Simulation summary

compound & case & functional & remark & out-of-plane strain in the film's middle (relative to the bulk at the same in-plane lattice) [%] & mean out-of-plane polar cation-anion offset in the bulk [Å] \\
\hline
orthorhombic (Pca2_1) HfO$_2$(001) ferroelectric capacitor with Ti-terminated TiN(111) electrodes at zero bias & 8 cation planes thick, rock-salt TiN strained to fit the film, abrupt single-domain model, polarization counted from cubic fluorite, with 1/2 O removed and 1/2 N added for each outermost cation at its top interface, polarized toward the top interface & r2SCAN+rVV10 & not checked against measurements & 0.2 & 0.29 \\